Computed values

amorphous InGaZnO4 of low density (5.53 g/cm³), O atom (neighbours Ga at 1.85 Å (which has 4 O), In at 2.08 Å (5 O), In at 2.19 Å (4 O); 3.0 Å from the defect) at an O vacancy holding one H (charge 0; as H on metal; the missing O was bonded to 2 In and 1 Ga; nearest metals In at 1.9 Å, Ga at 2.0 Å, In at 2.2 Å, Zn at 3.9 Å and Zn at 3.9 Å) by r²SCAN (remark: a learned potential made the glass; this form is never the stable one in HSE06) -> spin-up minus spin-down s-electron count in the atomic PAW sphere 0.007 electrons, l = 1 projected spin population in the atom's PAW augmentation sphere 0.049 electrons